Calculated properties

According to rVV10, BiNbZr2H6 in Amm2 (at 1.5 GPa) has a density of states N(E) averaged over approximately E_F ± 0.2 eV of 0.403 states/eV per atom. At the LDA level, WTiP2Cl2 in P-6m2 shows a density of states N(E) averaged over approximately E_F ± 0.2 eV of 0.787 states/eV per atom. According to rSCAN, ordered W0.5Mo0.5N in P-3m1 (+3% axial strain along [0001] at fixed cross-section) has a density of states N(E) averaged over approximately E_F ± 0.2 eV of 0.472 states/eV per atom and an average Fermi velocity of 7.118 10⁵ m/s. According to PBEsol, NiAgCu2 in I-4m2 ([110] axis strained uniaxially by -1.2%) has a density of states N(E) averaged over approximately E_F ± 0.2 eV of 0.472 states/eV per atom, an average Fermi velocity of 5.842 10⁵ m/s, a ΔE vs. the undeformed cell of 0.928 meV per atom and a tension-positive uniaxial stress of -1.948 GPa. According to PBEsol, TiMoAlC in P-3m1 (+2% (0001) biaxial strain) has a density of states N(E) averaged over approximately E_F ± 0.2 eV of 0.293 states/eV per atom, a ΔE vs. the undeformed cell of 10.52 meV per atom and a ⟨σ_∥⟩ (tension positive) of 6.370 GPa. At the rVV10+SOC level, HfNi2Si2 in I4/mmm shows a density of states N(E) averaged over approximately E_F ± 0.2 eV of 0.527 states/eV per atom. According to r2SCAN, YLuB4C4 in P4/m has a density of states N(E) averaged over approximately E_F ± 0.2 eV of 0.165 states/eV per atom. At the r2SCAN level, CaAg in Cmcm (+0.5% (001) biaxial strain) shows a density of states N(E) averaged over approximately E_F ± 0.2 eV of 0.564 states/eV per atom, an average Fermi velocity of 5.828 10⁵ m/s, a ΔE vs. the undeformed cell of 0.170 meV per atom and a ⟨σ_∥⟩ (tension positive) of 0.277 GPa. According to PBE, Nb4ZrN5 in R-3m (at 6 GPa) has a density of states N(E) averaged over approximately E_F ± 0.2 eV of 0.420 states/eV per atom. At the PBEsol level, TaSi2 (tantalum disilicide) in I4/mmm shows a density of states N(E) averaged over approximately E_F ± 0.2 eV of 0.281 states/eV per atom and an average Fermi velocity of 7.576 10⁵ m/s. According to vdW-DF-C09, FeNi5 in P-3m1 has a density of states N(E) averaged over approximately E_F ± 0.2 eV of 1.400 states/eV per atom, a spin polarization P close to the Fermi level of -73.83 % and a largest on-site spin moment of 2.473 μB. According to PBE, K2AgF4 in I4/mmm has a density of states N(E) averaged over approximately E_F ± 0.2 eV of 0.375 states/eV per atom. According to PBE, TiRuP in P-62m has a density of states N(E) averaged over approximately E_F ± 0.2 eV of 0.749 states/eV per atom. At the PBEsol level, ordered TiS1.5Se0.5 in P3m1 (-2.4% (0001) biaxial strain) shows a density of states N(E) averaged over approximately E_F ± 0.2 eV of 0.295 states/eV per atom. According to rVV10, MnCoAl2 in P4/mmm has a density of states N(E) averaged over approximately E_F ± 0.2 eV of 0.647 states/eV per atom, an average Fermi velocity of 3.194 10⁵ m/s, a spin polarization P close to the Fermi level of -62.22 % and a largest on-site spin moment of 1.510 μB. At the PBE level, TaPbSe2 in P-6m2 ([11-20] axis strained uniaxially by -3%) shows a density of states N(E) averaged over approximately E_F ± 0.2 eV of 0.367 states/eV per atom, an average Fermi velocity of 5.069 10⁵ m/s and a tension-positive uniaxial stress of -3.825 GPa.